Crystal	Symmetry	Functional	Remark	Directionally averaged hole effective mass (harmonic mean) [m0]
Cd<sub>4</sub>MgS<sub>4</sub>Te	I-4m2, tetragonal	r²SCAN	doubtful	0.581